{"compound": "N on O's site near the interface of amorphous SiO2 on amorphous InGaZnO4", "system": "0.3 Å into the amorphous SiO2 from interface 1, at a site bonded to 1 In + 1 Si + 1 Zn", "method": "TASK", "remark": "one site in one model; a metastable level in HSE06; a nearby site is lower; a lower state of another sort isn't counted; includes a wider rearrangement of the stack; not converged with the cell's size; an unsure charge correction; its depth differs with its charge; the same calculation in HSE06 missed its lab check", "transition level above valence band of amorphous InGaZnO4 (+5/+4) [eV]": 1.46, "transition level above valence band of amorphous InGaZnO4 (+4/+3) [eV]": 0.44}